Compound, Symmetry, System, Theory, Remark, Result
"H_i near the SiO2/4H-SiC interface, polar (0001) and (000-1) faces", -, "1.6 Å into the amorphous SiO2 from interface 1, the Si face, (0001), of 4H-SiC against SiO2, bonded to 1 O at charge +1, bonded to 1 Si at charge -1, Fermi level at the VBM of 4H-SiC, against H2 molecules", hybrid DFT (HSE06), one site in one model; not checked against measurements, formation energy (charge +1) -0.99 eV
NiAl, Pm-3m, "neutral Al vacancy, rich limits set by the pure elements or spontaneous vacancies, ignoring other compounds", optB86b-vdW on r2SCAN geometries, not checked against measurements; the vacancy reconstructs, formation energy (Ni-rich) 0.82 eV; formation energy (Al-rich) 1.88 eV
CH3C(O)CO on the (111) surface of copper, -, -, RPBE//rev-vdW-DF2, the same calculation in rev-vdW-DF2 missed its lab check, "formation energy (against CH4(g), H2O(g) and H2(g)) 5.95 eV"
CH3N(CH2)CH3(ads) on CoAl(110) with Al/Co termination, -, -, rev-vdW-DF2, this method missed its lab check, "formation energy (against CH4(g), NH3(g) and H2(g)) 1.99 eV"
H interstitial in low-density amorphous InGaZnO4 (5.24 g/cm³), -, "mean over 4 sites with 2 In around the site, Fermi level at the conduction band minimum, against ½H2", hybrid DFT (HSE06), a learned potential made the glass; not checked against measurements, "formation energy (charge -1, counting only the hydride at -1) 0.95 eV"
CH2C(CH)CH2 on the (10-15) surface of ruthenium, -, -, optB88-vdW//rev-vdW-DF2, the same calculation in rev-vdW-DF2 missed its lab check, formation energy (against CH4(g) and H2(g)) 2.40 eV
interstitial H near the interface of amorphous Al2O3 on amorphous InGa3Zn2O8, -, "1.3 Å into the amorphous InGa3Zn2O8 from interface 2, bonded to 1 O at charge +1, bonded to 1 Ga + 1 In at charge -1, Fermi level at the VBM of amorphous InGa3Zn2O8, against H2 molecules", DFT (r2SCAN), one site in one model; not converged with the cell's size; its depth differs with its charge; not checked against measurements, formation energy (charge -1) 3.43 eV
Si2 on the (110) surface of molybdenum, -, -, RPBE//rev-vdW-DF2, the same calculation in rev-vdW-DF2 missed its lab check, formation energy (against SiH4(g) and H2(g)) -1.87 eV